H/Ru(0001) (θ = 1 ML, fcc hollows), reaction RuCp2 → Ru(C5H5)* + C5H5* (RuCp2 = bis(cyclopentadienyl)ruthenium), 1.01 nm² cell; r2SCAN+rVV10 (remark: this method missed its lab check on barriers; the saddle covers only part of the step; the saddle may be that of another motion); activation barrier relative to the adsorbed state: 2.11 eV; ETS − E(separated reactants): 1.48 eV